Computed values

rhombohedral AgFeO3 (space group #148) by r2SCAN+U -> resistivity × MFP, worst axis 133 ×10⁻¹⁶ Ω m², current spin polarization 100 %
orthorhombic ScHf3 (space group #44) by r2SCAN -> resistivity × MFP, worst axis 29.5 ×10⁻¹⁶ Ω m²